crystal, symmetry, functional, remark, net magnetization [μ_B/atom]
La₄Ge₂Bi, "I4̄2d, no. 122", r²SCAN+rVV10, the magnetic order is undecided, 0.1
CaV₄O₉, "P4/n, no. 85", r²SCAN+U, the magnetic order is undecided, 0.0
Ni₃₁Si₁₂, "P321, no. 150", GGA-PBEsol, -, 0.0
U₃Fe₄Ge₄, "Immm, no. 71", r2SCAN meta-GGA, -, 0.2
RhAl15Bi8As8, C2, r²SCAN+rVV10, -, 0.0
Ni₈Pd₃As₄, "Fm3̄m, no. 225", GGA-PBEsol, -, 0.0
Sr₇PbMn₄Sb₄O₂₄, "I4̄, no. 82", r2SCAN meta-GGA, -, 0.4
Cu16Cd7SnSi8Se24S8, Cm, HSEsol, -, 0.0
ordered Ba₀.₂₅Sr₅.₇₅ZrO₈, "Cmmm, no. 65", r²SCAN0, -, 0.0
Pd2Se3, Pmmn, optB86b-vdW, -, 0.0
SmMgCo, "Cmcm, no. 63", r2SCAN meta-GGA, 4f moments left out, 0.0
Sr9Ca17SnO27, R3m, r2SCAN meta-GGA, -, 0.0
Mg₃NiO₄, "Pm3̄m, no. 221", r²SCAN+U, -, 0.0
Hf₆CoBi₂, "P6̄2m, no. 189", r²SCAN+rVV10, -, 0.0
Ca₄(CN₂)N₂, "Pnma, no. 62", r2SCAN meta-GGA, -, 0.0
HoCu2Si2, I4/mmm, r2SCAN meta-GGA, 4f moments left out, 0.0
VOCl, "Pmmn, no. 59", r²SCAN+rVV10, -, 0.0
La₃Si₄, "Immm, no. 71", r2SCAN meta-GGA, the magnetic order is undecided, 0.1
Hf₃InB₂, "P6₃/mmc, no. 194", r2SCAN meta-GGA, -, 0.0
ErRh3Ge7, R-3c, r2SCAN meta-GGA, 4f moments left out, 0.0
CdTe, "P6₄22, no. 181", r²SCAN+rVV10, -, 0.0
BaPt₄In₄, "P4₂/nmc, no. 137", r2SCAN meta-GGA, -, 0.0
MnFeGa2, Pmmm, r2SCAN meta-GGA, -, 0.0
ErPd₃Zn₂, "P3̄m1, no. 164", r2SCAN meta-GGA, 4f moments left out, 0.0
HgGeSe, "P2₁/m, no. 11", r²SCAN+rVV10, -, 0.0
Cu4O(AsO4)2, P21/c, r2SCAN meta-GGA, -, 0.0
Th₃ScN, "Pm3̄m, no. 221", r2SCAN meta-GGA, -, 0.0
KAuCd2, Cmcm, r2SCAN meta-GGA, -, 0.0
ZnHf₄N₃, "P6₃/mmc, no. 194", r²SCANh, -, 0.0
PrNiSb, "P6₃/mmc, no. 194", r2SCAN meta-GGA, 4f moments left out, 0.0
Sr₃GeO₅, "P4/ncc, no. 130", r2SCAN meta-GGA, -, 0.0
V₆FeSi, "Pm3̄, no. 200", r2SCAN meta-GGA, -, 0.0